RbScTe2 in R-3m, #166 by r2SCAN with spin-orbit coupling => band gap with spin-orbit coupling in r2SCAN 0.85 eV